Crystal & Space group & Case & measured & Method & Remark & Result \\
\hline
CdZn3O4 & P-43m & - & - & GGA-PBEsol & doubtful: the gap is so narrow that the bands may be inverted & directional harmonic mean hole mass ⟨1/mh*⟩⁻¹ 0.176 m_0 \\
tetragonal SrPbZr2O6 & I-42m & - & - & AM05 & - & directional harmonic mean hole mass ⟨1/mh*⟩⁻¹ 1.721 m_0 \\
orthorhombic InAl2N3 & Cmc21 & uniaxial [001] strain of +1.5%, laterally clamped & - & r²SCAN & doubtful & directional harmonic mean hole mass ⟨1/mh*⟩⁻¹ 0.747 m_0 \\
YAH (yttrium orthoaluminate) & - & - & - & r2SCAN+rVV10 & - & directional harmonic mean hole mass ⟨1/mh*⟩⁻¹ 1.210 m_0 \\
monoclinic GeSi2O6 & C2 & uniaxial [001] strain of +1.6%, laterally clamped & - & GGA-PBEsol & doubtful & directional harmonic mean hole mass ⟨1/mh*⟩⁻¹ 3.584 m_0 \\
orthorhombic Be2ZnF6 & C222 & - & - & r²SCAN & - & directional harmonic mean hole mass ⟨1/mh*⟩⁻¹ 3.817 m_0 \\
trigonal CdZn2S2Se & P3m1 & +1.2% isotropic strain within the (0001) plane & - & GGA-PBEsol & - & directional harmonic mean hole mass ⟨1/mh*⟩⁻¹ 0.295 m_0; total energy per atom referenced to zero strain 1.987 meV atom⁻¹; average of the two in-plane principal stresses (tension taken as positive) 1.355 GPa \\
21R-silicon carbide & - & +1.6% isotropic strain within the (0001) plane & unstrained SiC (phase not stated): hole mass = 1 m_e (mean value) & GGA-PBEsol & - & directional harmonic mean hole mass ⟨1/mh*⟩⁻¹ 0.503 m_0; total energy per atom referenced to zero strain 9.424 meV atom⁻¹; average of the two in-plane principal stresses (tension taken as positive) 8.912 GPa \\
trigonal ordered Al0.5Ga0.5N & P3m1 & [1-100] axis strained uniaxially by -1% & - & LDA & - & directional harmonic mean hole mass ⟨1/mh*⟩⁻¹ 0.600 m_0; total energy per atom referenced to zero strain 1.058 meV atom⁻¹; uniaxial stress (tension positive) -3.166 GPa \\
GaNbO4 & Cmmm & - & - & mBJ & - & directional harmonic mean hole mass ⟨1/mh*⟩⁻¹ 2.036 m_0 \\
tetragonal SrPbTi2O6 & P4/mmm & [001] axis strained uniaxially by -3% & - & GGA-PBE & doubtful & directional harmonic mean hole mass ⟨1/mh*⟩⁻¹ 1.723 m_0 \\
monoclinic ordered Ga0.75Al0.25As & Pm & -1% isotropic strain within the (001) plane & - & GGA-PBEsol & - & directional harmonic mean hole mass ⟨1/mh*⟩⁻¹ 0.131 m_0; total energy per atom referenced to zero strain 2.458 meV atom⁻¹; average of the two in-plane principal stresses (tension taken as positive) -1.702 GPa \\